Simulation summary

Q: What does Tersoff (force field) give for zinc-blende GaAs (space group F-43m) (+2.4% biaxial strain in the (001) plane, other dimensions held)?
A: The energy difference ΔE with respect to the unstrained lattice is 13.16 meV/atom and the mean in-plane stress σ∥ (positive = tensile) is 3.684 GPa.

Task: estimate the rigid-ion Morse (force field) result for rock-salt SrO (space group Fm-3m) (-3% biaxial strain in the (001) plane).
Answer: energy difference ΔE with respect to the unstrained lattice 20.91 meV/atom and mean in-plane stress σ∥ (positive = tensile) -7.155 GPa

Q: What does PBEsol give for zinc-blende ZnSe (space group F-43m) (-1% biaxial strain in the (111) plane)?
A: The energy difference ΔE with respect to the unstrained lattice is 2.227 meV/atom and the mean in-plane stress σ∥ (positive = tensile) is -1.364 GPa.

Q: What does EDIP (force field) give for beta-silicon carbide (under uniaxial strain of +2% in the [110] direction, other dimensions fixed)?
A: The energy difference ΔE with respect to the unstrained lattice is 5.523 meV/atom and the uniaxial tensile stress (negative in compression) is 8.401 GPa.

Q: What does Tersoff (force field) give for Ge3Si (space group P-4m2) (+1.5% biaxial strain in the (001) plane)?
A: The energy difference ΔE with respect to the unstrained lattice is 4.603 meV/atom and the mean in-plane stress σ∥ (positive = tensile) is 2.203 GPa.

Q: What does r2SCAN+SOC give for LaAuGe (space group P63mc) (+1.5% biaxial strain in the (0001) plane, other dimensions held)?
A: The energy difference ΔE with respect to the unstrained lattice is 7.659 meV/atom and the mean in-plane stress σ∥ (positive = tensile) is 3.357 GPa.

Q: What does PBEsol give for KTaO3 (space group Pm-3m) (-1.2% biaxial strain in the (001) plane)?
A: The energy difference ΔE with respect to the unstrained lattice is 6.258 meV/atom and the mean in-plane stress σ∥ (positive = tensile) is -6.508 GPa.

Task: estimate the Stillinger-Weber (force field) result for cubic cadmium telluride (uniaxial strain ε = +0.8% along [110]).
Answer: energy difference ΔE with respect to the unstrained lattice 0.274 meV/atom and uniaxial tensile stress (negative in compression) 0.317 GPa

Task: estimate the r²SCAN result for cubic magnesium silicide (uniaxial strain ε = -2.25% along [110]).
Answer: energy difference ΔE with respect to the unstrained lattice 4.145 meV/atom and uniaxial tensile stress (negative in compression) -2.818 GPa

Q: What does Tersoff (force field) give for wurtzite beryllia (space group P63mc, #186) (biaxially strained by -1.5% in the (0001) plane)?
A: The energy difference ΔE with respect to the unstrained lattice is 5.858 meV/atom and the mean in-plane stress σ∥ (positive = tensile) is -8.656 GPa.

Q: What does PET-OMat-S (machine-learned potential) give for zinc-blende ZnS (space group F-43m, #216) (biaxially strained by -1.5% in the (001) plane)?
A: The energy difference ΔE with respect to the unstrained lattice is 2.673 meV/atom and the mean in-plane stress σ∥ (positive = tensile) is -1.422 GPa.

Q: What does PET-OMAD-S (machine-learned potential) give for magnesium orthosilicate (Mg2SiO4) (space group Fd-3m, #227) (uniaxial strain ε = +0.8% along [001])?
A: The energy difference ΔE with respect to the unstrained lattice is 0.478 meV/atom and the uniaxial tensile stress (negative in compression) is 1.995 GPa.

Task: estimate the MACE-MPA-0+D3(BJ) (machine-learned potential) result for YSeH (space group P-6m2, #187) (uniaxial strain ε = +2.4% along [11-20]).
Answer: energy difference ΔE with respect to the unstrained lattice 4.587 meV/atom and uniaxial tensile stress (negative in compression) 3.674 GPa

Q: What does PET-MAD-S 1.6 (machine-learned potential) give for fcc Ir (space group Fm-3m) (+3% biaxial strain in the (001) plane, other dimensions held)?
A: The energy difference ΔE with respect to the unstrained lattice is 49.38 meV/atom and the mean in-plane stress σ∥ (positive = tensile) is 17.68 GPa.

Task: estimate the PBE+D3(BJ) result for C (space group Fd-3m) (-2% biaxial strain in the (001) plane).
Answer: energy difference ΔE with respect to the unstrained lattice 16.63 meV/atom and mean in-plane stress σ∥ (positive = tensile) -24.39 GPa

Task: estimate the PET-OMAD-S (machine-learned potential) result for alpha-aluminum (biaxially strained by +0.5% in the (110) plane).
Answer: energy difference ΔE with respect to the unstrained lattice 0.365 meV/atom and mean in-plane stress σ∥ (positive = tensile) 0.717 GPa

Task: estimate the MACE-MPA-0 (machine-learned potential) result for potassium metal (K) (space group Im-3m, #229) (biaxially strained by -2.4% in the (110) plane).
Answer: energy difference ΔE with respect to the unstrained lattice 1.713 meV/atom and mean in-plane stress σ∥ (positive = tensile) -0.157 GPa

Q: What does GFN1-xTB (tight binding) give for ordered In0.5Ga0.5N (space group R-3m, #166) (biaxially strained by -3% in the (0001) plane)?
A: The energy difference ΔE with respect to the unstrained lattice is 15.44 meV/atom and the mean in-plane stress σ∥ (positive = tensile) is -6.844 GPa.

Q: What does LDA give for AlBP2 (space group R3m) (+2% uniaxial strain along [11-20], other dimensions held)?
A: The energy difference ΔE with respect to the unstrained lattice is 3.921 meV/atom and the uniaxial tensile stress (negative in compression) is 3.919 GPa.

Task: estimate the SevenNet-0 (machine-learned potential) result for rock-salt strontium sulphide (space group Fm-3m, #225) (biaxially strained by -1.5% in the (001) plane).
Answer: energy difference ΔE with respect to the unstrained lattice 4.705 meV/atom and mean in-plane stress σ∥ (positive = tensile) -1.878 GPa

Q: What does r²SCAN give for fcc lanthanum (space group Fm-3m, #225) (biaxially strained by +2% in the (001) plane) (remark: doubtful)?
A: The energy difference ΔE with respect to the unstrained lattice is 2.629 meV/atom.

Task: estimate the GFN1-xTB (tight binding) result for Pt (space group Fm-3m) (-1.2% biaxial strain in the (001) plane).
Answer: energy difference ΔE with respect to the unstrained lattice 0.893 meV/atom and mean in-plane stress σ∥ (positive = tensile) -0.762 GPa

Task: estimate the GFN1-xTB (tight binding) result for zinc-blende aluminum arsenide (space group F-43m, #216) (biaxially strained by +0.75% in the (110) plane).
Answer: energy difference ΔE with respect to the unstrained lattice 0.890 meV/atom and mean in-plane stress σ∥ (positive = tensile) 0.888 GPa

Task: estimate the PBEsol result for Sc2InN3 (space group I4/mmm, #139) (biaxially strained by -0.75% in the (001) plane).
Answer: energy difference ΔE with respect to the unstrained lattice 1.799 meV/atom and mean in-plane stress σ∥ (positive = tensile) -3.125 GPa

Task: estimate the optB86b-vdW result for B2NAs (space group P-4m2, #115) (biaxially strained by -1% in the (001) plane).
Answer: energy difference ΔE with respect to the unstrained lattice 2.712 meV/atom and mean in-plane stress σ∥ (positive = tensile) -4.436 GPa

Q: What does PBE give for NiSi3P4 (space group I-42m, #121) (biaxially strained by +2% in the (001) plane)?
A: The energy difference ΔE with respect to the unstrained lattice is 6.961 meV/atom and the mean in-plane stress σ∥ (positive = tensile) is 3.109 GPa.

Q: What does PBE give for InAlO3 (space group R3m) (-2.4% biaxial strain in the (0001) plane)?
A: The energy difference ΔE with respect to the unstrained lattice is 15.25 meV/atom and the mean in-plane stress σ∥ (positive = tensile) is -8.966 GPa.

Q: What does PET-OMat-S (machine-learned potential) give for ordered Sc0.5Al0.5N (space group P4/nmm, #129) (biaxially strained by +1.6% in the (001) plane)?
A: The energy difference ΔE with respect to the unstrained lattice is 5.713 meV/atom and the mean in-plane stress σ∥ (positive = tensile) is 5.404 GPa.

Task: estimate the PET-OMat-S (machine-learned potential) result for Ge2SiC (space group P-4m2, #115) (biaxially strained by +1.5% in the (001) plane).
Answer: energy difference ΔE with respect to the unstrained lattice 3.872 meV/atom and mean in-plane stress σ∥ (positive = tensile) 2.548 GPa

Task: estimate the r2SCAN+D3(BJ) result for rubidium azide (RbN3) (space group P4/mmm, #123) (biaxially strained by -1.5% in the (100) plane).
Answer: energy difference ΔE with respect to the unstrained lattice 2.038 meV/atom and mean in-plane stress σ∥ (positive = tensile) -0.981 GPa

Q: What does r²SCAN give for O3-NaScO2 ((0001) plane strained biaxially by +2%, remaining dimensions unchanged)?
A: The energy difference ΔE with respect to the unstrained lattice is 9.683 meV/atom and the mean in-plane stress σ∥ (positive = tensile) is 6.616 GPa.

Q: What does PET-MAD-S 1.6 (machine-learned potential) give for CaF2-type cobalt disilicide (uniaxial strain ε = -0.75% along [001])?
A: The energy difference ΔE with respect to the unstrained lattice is 0.305 meV/atom and the uniaxial tensile stress (negative in compression) is -0.933 GPa.